Computed values

With ωB97X-V, we obtain for the prereaction complex for the ligand exchange ReCl5(g) + Si2H6(g) → ReHCl4(g) + SiH3SiH2Cl(g) (triplet multiplicity) a Si-Cl bond distance (bond that forms during the reaction) of 3.44 Å and a silicon-chlorine bond order from Mayer analysis for the bond that the reaction forms of 0.03.